Simulation summary

crystal, system, method, remark, (+3/+2) charge transition level above the VBM of InP [eV]
a P vacancy near the interface of Al2O3 on In-terminated InP(001), "2.0 Å into the InP from interface 1, the upper cation-terminated (001) face of InP against Al2O3, at a site bonded to 4 In", TASK, one site in one model; a metastable level in HSE06; the same calculation in HSE06 missed its lab check, 0.13